DFT (r2SCAN) run on Ru2CuO6 (100) surface (P42/mnm), 6.7 Å thin film finished: surface energy = 1.30 J/m2
PET-MAD-S 1.6 (machine-learned potential) run on TaPtCuZn (F-43m) finished: bulk modulus = 175 GPa